First-principles data

aniline adsorbed on bare Mo(110), coverage 0.89 per nm², intact / rev-vdW-DF2 / shortest bond from adsorbate C to surface Mo 2.21 Å